Simulation summary

Compound, Space group, Functional, Energy relative to the I-4m2 structure [meV/atom]
wurtzite SiGe, P63mc, PBE, -283.0